Compound & Case & Theory & Remark & Result \\
\hline
amorphous GaZnO_x (Ga/Zn = 5/1) & Ga atom (bonded to 4 O; to 5 O without the defect; 3.33 Å from the defect) at interstitial H (charge +1; as a hydroxyl; nearest metals Ga at 2.4 Å, Ga at 2.5 Å, Ga at 2.5 Å, Zn at 3.0 Å and Ga at 3.1 Å) & DFT-r2SCAN & such values missed their lab check; a learned potential made the glass & nuclear quadrupole coupling constant C_Q of ⁷¹Ga 8.6 MHz; asymmetry parameter η of the electric field gradient tensor 0.82 \\
am-Ga2O3 & Ga atom (bonded to 5 O at 1.88 to 2.00 Å) (the higher in coupling of 2 such), defect-free, quenched sample 5 & r2SCAN with semicore states & such values missed their lab check; a learned potential made the glass; the sign means little, as η is near 1 & nuclear quadrupole coupling constant C_Q of ⁷¹Ga 22.2 MHz \\